crystal & case & theory & remark & change in adsorption energy relative to the clean surface (positive = weaker binding) [eV] \\
\hline
CH$_{3}$ adsorbate on the Ru(0001) slab with a pre-existing adlayer of 1.3 Cp rings/nm² & cell cross-section 1.59 nm^2 & rev-vdW-DF2 & this method missed its lab check on clean surfaces; the clean surface's cell may differ in width & 0.10 \\
MoO$_{2}$Cl$_{2}$ on Si-precovered Mo(321) (5.4 Si/nm²) & cell cross-section 1.11 nm^2 & RPBE//rev-vdW-DF2 & the same calculation in rev-vdW-DF2 missed its lab check on clean surfaces; it may split as it lands; an adsorbed state may be short-lived & 2.13 \\